| Crystal | Symmetry | Case | Theory | Remark | Lowest principal elastic dipole moment at charge 0 (positive sign: defect expands the lattice) [eV] | Median of the three elastic dipole tensor eigenvalues for the defect with charge 0 (positive when the crystal tends to expand) [eV] | Largest eigenvalue of the defect force-dipole tensor at charge 0 (positive when the defect expands the lattice) [eV] |
|---|---|---|---|---|---|---|---|
| m-hafnium oxide | - | Y at the Hf position adjacent to Li at an interstitial site, ground-state configuration in each charge state | HSE06 hybrid DFT | not checked against measurements | 7.2 | 10.2 | 18.8 |
| 3C-SiC | F-43m | Te on Si's site next to a vacancy of Si, in the lowest form on its migration path | HSE06 hybrid DFT | depends on the cell's size; not checked against measurements | -29.9 | 5.4 | 12.0 |